| Formula | Space group | Case | Method | Remark | Result |
|---|---|---|---|---|---|
| t-phase ZrO2 (P42/nmc) anion-doped with Se on 1.56% of the anion sublattice | - | stress-free, Zr32O63Se cell | r²SCAN+rVV10 | - | average AIM (Bader) charge of Se -1.04 e |
| the reaction Ir(hfac)(CO)2(g) → 5/6 IrF6(s) + 1/6 Ir(s) + 5 C(s) + 2 CO2(g) + HF(g) | - | hfac: hexafluoroacetylacetonate | optB88-vdW//rev-vdW-DF2 | this method missed its lab check, putting depositions too far uphill | E_elec(products) − E_elec(reactants) -0.90 eV; reaction free energy at 200 °C with each gas at 1 bar -2.10 eV; reaction free energy at 300 °C with each gas at 1 bar -2.33 eV; reaction free energy at 400 °C with each gas at 1 bar -2.56 eV |
| amorphous indium zinc oxide with an atomic In:Zn ratio of 1:2 | - | O atom (bonded to 2 In and 2 Zn; 3.47 Å from the defect) at an O vacancy (charge +2; the missing O was bonded to 2 In and 2 Zn; nearest metals Zn at 2.2 Å, In at 2.5 Å, In at 2.6 Å, Zn at 2.7 Å and Zn at 3.1 Å) | r²SCAN | not checked against measurements; a learned potential made the glass; without the cell's charged background, about 0.2 eV higher per unit of positive charge; with the core hole its sign may differ | initial-state oxygen 1s core-electron binding energy minus its mean value in the film without defects -0.01 eV; initial-state O 1s core-level binding energy shift relative to the same atom in the defect-free structure 0.05 eV |
| MgO | Fm-3m | Ti on Mg's site, charge +1, 1 unpaired electron, no free-carrier scattering | r²SCAN + T-matrix and Boltzmann transport | this method missed its lab check on dopants that give free carriers; the defect's scattering is probably a little low; leaves out scattering by the defect's spin or reorientation | lattice thermal conductivity κ_L (300 K, 1e17 defects/cm³) 53.8 W/m-K; lattice component of the thermal conductivity at 300 K with 1 × 10¹⁸ defects per cm³ 53.7 W/m-K; κ_L at 300 K with 1 × 10¹⁹ defects/cm³ 53.1 W/m-K; lattice thermal conductivity (LTC) with 1 × 10^20 defects/cm^3 at T = 300 K 48.0 W/m-K; k_L (300 K, defect conc. 1e21 cm⁻³) 31.0 W/m-K |
| interstitial Zn near the amorphous-SiO2-on-amorphous-InGaZnO4 interface (model 2) | - | 0.7 Å into the amorphous SiO2 from interface 1, bonded to 4 O at charge +2, bonded to 4 O at charge 0, Fermi level at the VBM of amorphous InGaZnO4, against hcp Zn | HISS | one site in one model; includes a wider rearrangement of the stack; a hybrid's energy for a metal is a doubtful reference; not checked against measurements | E^f (q = +2) -6.65 eV; E^f (q = 0) -0.01 eV |
| V_O + F near the interface of a-La2O3 on a-SiO2 | - | 1.8 Å into the amorphous La2O3 from interface 1 | HSE | one site in one model | net spin moment, q = +2 1 μB; distance from the F atom to its nearest bonded neighbor, La, in the +2 charge state 2.408 Å; IAO partial charge on F (charge state +2) -0.51 e; max. Hirshfeld spin per atom (O, q = +2) 0.48 μB |
| β-Si3N4 (10-10) surface without adsorbates | - | Hf atom (bonded to 4 N, and to N of the surface) of intact adsorbed Hf(NMe2)4, coverage 0.76 per nm² | PBEsol ΔSCF on r²SCAN+rVV10 geometries | not checked against measurements; at best metastable, as a reacted form is lower; a bond of the surface opens; less sure, as electrons probably drifted into a level that the hole pulls down; less sure for a transition metal in a compound | ΔE_b(Hf 4f7/2) with respect to Hf with 4 N nearest neighbors in gaseous Hf[N(CH3)2]4 2.38 eV |
| Ga on Hf's site near the interface of amorphous HfO2 on amorphous InGaZn4O7 | - | 0.4 Å into the amorphous HfO2 from interface 2, at a site bonded to 7 O | r²SCAN | one site in one model; a metastable level in HSE06; the same calculation in HSE06 missed its lab check | trap energy E_T − E_V for the 0/-1 transition, with respect to the a-InGaZn4O7 valence band 0.38 eV |
| HfO2 (Pca2₁) doped with Ti at 6.25% of the cation sublattice | - | (001) film at 0% biaxial strain, one quasi-random Hf30Ti2O64 cell, uniform polarization reversal through the tetragonal structure | HSE06 on r²SCAN+rVV10 geometries | - | calculated band gap (at the transition state) 4.99 eV |
| pyrrole adsorbed on bare monoclinic ZrO2(-111) | - | coverage 0.75 per nm², intact | RPBE-D3//r²SCAN+rVV10 | - | ΔE_ads (negative means binding) -1.04 eV |
| amorphous gallium zinc oxide with an atomic Ga:Zn ratio of 5:1 | - | Ga atom (bonded to 4 O; 3.56 Å from the defect) at interstitial H (charge +1; as a hydroxyl; nearest metals Ga at 2.4 Å, Ga at 2.4 Å, Ga at 2.6 Å, Zn at 2.7 Å and Zn at 3.1 Å) | LAK on r²SCAN geometries | such values missed their lab check; a learned potential made the glass | ⁷¹Ga quadrupole coupling constant (C_Q) 20.8 MHz |
| β-Ga2O3 | C2/m | Li on Ga's site next to a vacancy of O, charge +2, spin 1, on the Ga site with 4 O at a mean 1.84 Å and the O site with 3 Ga at a mean 1.91 Å, about Cs symmetry, nucleus: Ga with 4 O at 1.83 to 1.89 Å, 1.89 Å from the atom with the most spin, mean of 2 alike | r²SCAN on HSE06 geometries | - | nuclear quadrupole coupling constant (NQCC) of gallium-69 22.3 MHz; Voronoi atomic spin population ρ -0.007 electrons |
| hydroxylated α-cristobalite SiO2(101) (single silanols, 4.9 OH/nm²) | - | O atom (in C3H9O4Si; bonded to C and Si; accepting an H bond from O) of the adsorbed product of the step O-SiHMe(OEt)* + O3 → O-SiMe(OEt)(OOOH)* (earlier: SiHMe(OEt)2 binds at O-H and loses OEt as EtOH), coverage 0.61 per nm² | r²SCAN+rVV10 | the product may have lower forms | d(O–C) 1.45 Å; d(O–Si) 1.64 Å; length of the hydrogen bond accepted from oxygen, measured between H and the acceptor 1.72 Å; height h above the top non-H atom of the adsorbate-free slab 1.3 Å |
| clean AlN(10-10) surface | - | surface Al atom (bonded to 3 N, and to I of the adsorbate; level with the adsorbate-free surface's top heavy atom) beside reacted SiH2I2 (split into H2ISi (on Al and N) and I (on Al)), coverage 1.08 per nm² | r²SCAN ΔSCF on r²SCAN+rVV10 geometries | its lab check passed, but had no case like this; other products may be lower | Al 2p3/2 chemical shift referenced to the substrate's own Al 2p3/2 line 1.19 eV; initial-state Al 2p3/2 chemical shift referenced to the substrate signal 1.25 eV; final-state contribution to the Al 2p3/2 core-level shift relative to the substrate peak -0.06 eV |
| amorphous In-Ga oxide (In:Ga = 2:1) | - | O atom (of a hydroxyl; neighbours In at 2.11 Å (which has 6 O), In at 2.14 Å (6 O), In at 2.35 Å (6 O); H at 0.975 Å; 0.97 Å from the defect) at interstitial H (charge -1; as a hydroxyl; nearest metals In at 2.4 Å, In at 2.5 Å, In at 2.5 Å, In at 2.6 Å and Ga at 3.0 Å) | r²SCAN | such values missed their lab check; a learned potential made the glass; metals trap two of the electrons, and in HSE06 such forms are almost never as stable as charge +1; includes a lasting rearrangement of the glass | ¹⁷O C_Q -5.29 MHz; quadrupole asymmetry parameter η 0.33 |
| o-HfO2 | Pca2_1, no. 29 | cobalt interstitial defect, in the lowest form on its migration path | HSE | not checked against measurements | relaxation volume ΔV_rel of the 0 charge state 8.8 Å^3 |
| the transition state of the gas-phase ligand exchange SnH3Cl + BH3 → SnH4 + BH2Cl | - | singlet path | ωB97X-D3(BJ) | - | imaginary-mode wavenumber (magnitude) 211 cm^-1; r_Sn–B (extra reactant–reactant bond) 2.59 Å; Sn-B MBO (additional reactant–reactant bond) 0.21; Hirshfeld partial charge summed over the first reactant's atoms 0.23 e |
| hydroxylated rutile SnO2(110), with 4.7 terminal OH and 4.7 bridging OH per nm² | - | surface Sn atom (bonded to 5 O, and to O of the adsorbate; 1.9 Å below the adsorbate-free surface's top heavy atom) beside the adsorbed product of the step OH* + H2O2 → OOH* + H2O, coverage 0.78 per nm² | r²SCAN ΔSCF on r²SCAN+rVV10 geometries | its lab check passed, but had no case like this; the product may have lower forms | Sn 3d5/2 chemical shift referenced to the substrate's own Sn 3d5/2 line 0.00 eV; initial-state Sn 3d5/2 chemical shift referenced to the substrate signal -0.13 eV; final-state contribution to the Sn 3d5/2 core-level shift relative to the substrate peak 0.13 eV |
| La-substituted Pbca HfO2 (antipolar orthorhombic), La/(all cations) = 6.25%, compensating O vacancy site fraction = 1.56% | - | clamped to the polar phase's (001) plane at -2% biaxial strain, in its own lowest orientation, one quasi-random Hf30La2O63 cell | r²SCAN+rVV10 | not checked against measurements | shortest axis of the pseudocubic unit cell 4.943 Å; median of the three pseudocubic lattice parameters 5.158 Å; max(a_pc, b_pc, c_pc) 5.261 Å |
| polar orthorhombic (Pca21) ZrO2 with Al on 12.5% of the cation sites and compensating vacancies on 3.12% of the O sites, with the dopants filling adjacent cation planes in turn, normal to the polar phase's c axis | - | stress-free, Zr28Al4O62 cell | GGA-PBEsol | not checked against measurements; uncertain, as one strain is very soft | K_VRH 173 GPa; G_H 69 GPa |
| amorphous In-Ga-Zn-O (In:Ga:Zn = 4:1:1) | - | O atom (bonded to 3 In and 1 Ga; to 2 In and 2 Ga without the defect; 2.36 Å from the defect) at an O vacancy (charge +2; the missing O was bonded to 3 In; nearest metals In at 2.3 Å, In at 2.5 Å, In at 2.8 Å, In at 3.0 Å and In at 3.1 Å) | r²SCAN | such values missed their lab check; a learned potential made the glass | ¹⁷O C_Q 3.34 MHz; quadrupole asymmetry parameter η 0.74 |
| one additional C atom incorporated in an amorphous W2C matrix | - | mean over cells, at the most stable site | r²SCAN | a learned potential made the glass | C–host nearest-neighbor distance 2.05 Å; carbon coordination number 5.3 |
| CoSi2 | Fm-3m, no. 225 | added Zn atom, having taken the site of one Co, which it pushed off | r²SCAN + defect scattering theory | not checked against measurements; less reliable, as a host atom has left its site | dilute-limit defect resistivity per at.% 13.1 μΩ cm per at.% |
| (NH2 + H)/Si(100)-(2×1) (one pair per dimer, all NH2 on one side of the row) | - | surface Si atom (bonded to N and 2 Si, and to F of the adsorbate; 1.7 Å below the adsorbate-free surface's top heavy atom) beside reacted SF6 (split into F4S (with no bond to the surface) and 2 × F (on Si)), coverage 0.85 per nm² | r²SCAN on r²SCAN+rVV10 geometries | other products may be lower | Bader charge on Si in the ground state 1.50 e; Bader charge of Si with the core hole (hole charge included) 0.74 e |
| 4H-SiC | P63mc | vanadium (V, which isn't a vacancy) on Si's site next to interstitial F, in its lowest form at each charge | HSE | not checked against measurements | hydrostatic strain-induced shift in formation energy for charge state q = 0 at ΔV/V = -1.5% 227 meV; hydrostatic strain-induced shift in formation energy for charge state q = 0 at ΔV/V = +1.5% -219 meV; formation energy at -2% (001) biaxial strain relative to the unstrained crystal, q = 0 551 meV; formation energy at +2% (001) biaxial strain relative to the unstrained crystal, q = 0 -566 meV; E_form(ε = -1%) − E_form(ε = 0), uniaxial σ ∥ [100], q = 0, lowest-energy orientation 98 meV; E_form(ε = +1%) − E_form(ε = 0), uniaxial σ ∥ [100], q = 0, lowest-energy orientation -118 meV |
| one Co adatom at the A step of Mg(0001), the step with a square microfacet | - | - | RPBE | the same calculation in r2SCAN+rVV10 missed its lab check on barriers; the adatom is metastable, as it's lower once it enters or rearranges the surface | hopping activation energy on the upper side of the step, on the terrace 0.072 eV; step-edge diffusion barrier (hopping along the step's foot) 0.544 eV; E_hop for descent over the step (from the upper edge) 0.417 eV; ESB for a descending hop (descent transition state relative to terrace transition state) 0.236 eV; step-descent barrier by exchange, from the upper step edge 0.016 eV; additional step-edge barrier for exchange descent, taken as descent saddle energy minus terrace saddle energy -0.165 eV |
| TiN(100) clean surface | - | reaction Ta(NtBu)(NEt2)3 → Ta(NtBu)(NEt2)2* + NEt2* (dissociative adsorption), 1.16 nm² cell | rev-vdW-DF2//r²SCAN+rVV10 | not checked against measurements | adsorption energy prior to reaction, negative for binding -2.30 eV; product energy referenced to the separated reactants -1.69 eV; E(product, best site found) − E(separated reactants) -2.34 eV |
| Ge–O bond cleavage in Ge(OH)F2-OSiH3 (a cluster model of SiGe oxide) by HF and H3O⁺ in aqueous solution | - | 3 further explicit waters, etchant at 1 mol/L, its parts already together, associative path | LC-ωPBE-D3(BJ)/SMD//B3LYP-D4 | this method missed its lab check | ΔG_PC relative to isolated reactants (T = 25 °C) -13.8 kJ mol⁻¹ |
| hexagonal La2O3 | P-3m1, no. 164 | zinc substitutional on lanthanum, charge +2, spin 3/2, about C3v symmetry, nucleus: O with 4 La at 2.29 to 2.47 Å, 4.93 Å from the atom with the most spin, mean of 3 alike | HSE | a lower, rearranged state exists; the ground state is unsure | principal component of A(¹⁷O) with the smallest absolute value 0.05 MHz; oxygen-17 hyperfine interaction tensor eigenvalue with the middle absolute value 0.06 MHz; oxygen-17 hyperfine interaction tensor eigenvalue farthest from zero -3.24 MHz; core contribution to the ¹⁷O Fermi contact term 0.93 MHz |
| H_i in a-In-Sn-Zn-O (In:Sn:Zn = 1:1:1) | - | mean over 4 sites with 1 In + 1 Sn + 1 Zn around the hydroxyl's O, Fermi level at the conduction band minimum, against ½H2 | HSE | a learned potential made the glass; not checked against measurements | defect formation energy E^f[X^q] for q = +1 -1.07 eV |
| Ge(100)-(2×1), with one OH and one H on each dimer, and every OH on the same side of the row | - | reaction O-H* + AlMe3 → O-AlMe2* + CH4 (first ligand exchange), 1.28 nm² cell | r²SCAN+rVV10 | not checked against measurements | adsorption energy prior to reaction, negative for binding -1.51 eV; reaction energy ΔE, separated reactants → separated products -2.51 eV; reaction energy for the lowest-energy site found, between separated reactants and separated products -2.60 eV; reaction energy from separated reactants to adsorbed products, before desorption -2.71 eV; desorption energy E_des (gaseous product) 0.19 eV |
| Ta | P4_2/mnm, no. 136 | substitutional manganese atom, the lowest of the inequivalent sites | RPBE on r²SCAN geometries | - | magnetic moment on the Mn atom 1.98 μB |